First-principles data

Crystal	System	Functional	Remark	Result
Ta(NH2)Cl2 adsorbed on N-terminated ε-TaN(10-11)	-	optB88-vdW//rev-vdW-DF2	the same calculation in rev-vdW-DF2 missed its lab check	formation energy ΔEf with respect to solid tantalum and gaseous HCl, NH3 and H2 -5.48 eV
CN adsorbed on Al/Ir-terminated IrAl(110)	-	optB88-vdW//rev-vdW-DF2	the same calculation in rev-vdW-DF2 missed its lab check	formation energy referenced to gas-phase CH4, NH3 and H2 2.06 eV
interstitial H atom in the vicinity of the a-SiO2/a-InGaZnO4 interface	site in a-SiO2 at 5.7 Å from interface no. 1, bound to 1 O in the +1 state and to 1 Si in the -1 state, Fermi energy at the a-InGaZnO4 valence band edge, vs. H2 molecules	hybrid DFT (HSE06)	one site in one model; includes a wider rearrangement of the stack; its depth differs with its charge; not checked against measurements	formation energy, charge state -1 4.54 eV
interstitial molecular N2 in amorphous In-Ga-Zn-O with In:Ga:Zn of 1:1:4	site adjoining a void, optimized at q = 0 to molecular N2, one N with no M–N bond, the other with a 2.30 Å bond to Zn, εF at the CBM, chemical potential from N2 gas	HSE06 (relaxed in HSE06)	a learned potential made the glass; not checked against measurements; without dispersion; one site in one model	formation energy of the defect in the 0 charge state 0.98 eV
O-site N dopant in amorphous InGaZnO (In/Ga/Zn = 2/1/3)	O site initially coordinated by four In (2.19, 2.22, 2.23, 2.25 Å), Fermi level at the CBM, chemical potentials from ½N2 and ½O2	HSE06 (relaxed in HSE06)	a learned potential made the glass; not checked against measurements, and a related check on crystals missed; one site in one model	formation energy of the defect in the +1 charge state 5.56 eV; formation energy of the defect in the -1 charge state 3.98 eV
Cl on O's site in amorphous In-Ga-Zn oxide (In:Ga:Zn = 10:1:1)	at an O site originally bonded to Zn at 1.97 Å, In at 2.13 Å, Ga at 2.15 Å, In at 2.21 Å, Fermi level at the conduction band minimum, against ½Cl2 and ½O2	DD-PBE0	a learned potential made the glass; not checked against measurements; one site in one model	formation energy of the defect in the +1 charge state 1.30 eV
CH3CH2C adsorbed on Al-terminated θ-CuAl2(001)	-	rev-vdW-DF2	this method missed its lab check	ΔEf [CH4(g)/H2(g) reference] 2.03 eV
SiH2OCH(CH2N(CH3)2)(CH3) on Ni(111)	-	optB88-vdW//rev-vdW-DF2	the same calculation in rev-vdW-DF2 missed its lab check	E_form relative to CH4, NH3, H2O, SiH4 and H2 gases 1.51 eV
Si(ads) on Ir(111)	-	optB88-vdW//rev-vdW-DF2	the same calculation in rev-vdW-DF2 missed its lab check	ΔEf [SiH4(g)/H2(g) reference] -1.48 eV
O-site Cl dopant in amorphous InGaZnO (In/Ga/Zn = 5/1/6)	O site, originally CN = 3 with r(O–In) = 2.14, 2.20, 2.21 Å, EC − EF = 0, w.r.t. ½Cl2 and ½O2	HSE06 (relaxed in HSE06)	a learned potential made the glass; not checked against measurements; one site in one model	formation energy of the defect in the +1 charge state 0.98 eV
Ti(N(CH3)2)Cl adsorbed on Si-terminated C49-TiSi2(021) (axes a < c < b)	-	RPBE//rev-vdW-DF2	the same calculation in rev-vdW-DF2 missed its lab check	energy of formation from Ti(s), CH4(g), NH3(g), HCl(g) and H2(g) -0.27 eV
CH2 on Si-terminated tetragonal MoSi2(112)	-	RPBE//rev-vdW-DF2	the same calculation in rev-vdW-DF2 missed its lab check	ΔEf [CH4(g)/H2(g) reference] 0.97 eV
Co(CO) adsorbed on Si-terminated CoSi2(111) precovered with 8.1 O per nm²	1.12 nm² cell	rev-vdW-DF2	this method missed its lab check on clean surfaces; the surface itself rearranges; the layer rearranges into a lower form than its reference; an adsorbed state may be short-lived; the layer has a lower arrangement that the search missed; the search may have missed a lower arrangement of the layer; may include a further rebuilding of the surface	formation energy ΔEf with respect to solid cobalt and gaseous CH4, H2O and H2 0.93 eV; adsorption energy difference from the bare surface (positive if weaker) 0.44 eV
incorporated water (one molecule, as H2O or two hydroxyls) in InGaZnO4 glass cooled at 3 K ps⁻¹	at a site beside a void where it rests at charge 0 as two hydroxyls, with O bonded to In at 2.20 Å, In at 2.29 Å, In at 2.44 Å, and O bonded to Ga at 1.91 Å, Zn at 1.98 Å, Fermi level at the conduction band minimum, against water vapour	hybrid DFT (HSE06)	a learned potential made the glass; not checked against measurements, and a related check on crystals missed; without dispersion; one site in one model	formation energy of the defect in the 0 charge state -0.94 eV
AlCl2(ads) on Rh(211)	-	r2SCAN+rVV10//rev-vdW-DF2	the same calculation in rev-vdW-DF2 missed its lab check; some starts fell apart, so it may be short-lived; the slab's lower magnetic state isn't used	reaction energy of formation from solid aluminum, gaseous HCl and gaseous H2 -5.37 eV
ring-C6 adsorbed on Al/Ni-terminated NiAl(110)	ring-C6: a ring of bare carbon atoms	RPBE//rev-vdW-DF2	the same calculation in rev-vdW-DF2 missed its lab check	ΔEf [CH4(g)/H2(g) reference] 14.87 eV